{"compound": "HfCd2", "space_group": "P63/mmc", "system": "+1% biaxial strain in the (0001) plane", "method": "GGA-PBEsol", "density of states within about 0.4 eV of the Fermi level [states/eV per atom]": 0.954, "energy relative to the unstrained cell [meV/atom]": 2.254, "mean in-plane stress, positive in tension [GPa]": 1.852}
{"compound": "Ti2Ni2Cu2Al9", "space_group": "P3m1", "system": "strained +2.25% in shear between [0001] and [11-20]", "method": "GGA-PBEsol", "density of states within about 0.4 eV of the Fermi level [states/eV per atom]": 0.472, "energy relative to the unstrained cell [meV/atom]": 1.570, "shear stress [GPa]": 1.465}
{"compound": "TaMo3S8", "space_group": "Imm2", "system": "-0.75% (010) biaxial strain", "method": "rev-vdW-DF2", "density of states within about 0.4 eV of the Fermi level [states/eV per atom]": 0.283, "energy relative to the unstrained cell [meV/atom]": 1.898, "mean in-plane stress, positive in tension [GPa]": -2.033}
{"compound": "B2 MnZn", "system": "-1.6% (001) biaxial strain", "method": "optB88-vdW", "density of states within about 0.4 eV of the Fermi level [states/eV per atom]": 0.684, "largest spin moment on one atom [μB]": 3.275, "observed": "unstrained Mn0.50Zn0.50 (alloy, β1, CsCl type, Pm-3m): ordered moment 3.4 μB (for Mn, canted, total Mn moment, neutron diffraction)"}
{"compound": "PbSiGe2", "space_group": "F-43m", "method": "LDA", "density of states within about 0.4 eV of the Fermi level [states/eV per atom]": 0.188}
{"compound": "CdSnO2", "space_group": "Pm", "method": "LDA", "density of states within about 0.4 eV of the Fermi level [states/eV per atom]": 0.070}
{"compound": "Mo3ReS8", "space_group": "Imm2", "system": "-2% (010) biaxial strain", "method": "r²SCAN+D3(BJ)", "density of states within about 0.4 eV of the Fermi level [states/eV per atom]": 0.223, "energy relative to the unstrained cell [meV/atom]": 10.80, "mean in-plane stress, positive in tension [GPa]": -4.933}
{"compound": "VMo4Si10", "space_group": "I4/mmm", "system": "at 5 GPa", "method": "LDA", "density of states within about 0.4 eV of the Fermi level [states/eV per atom]": 0.202}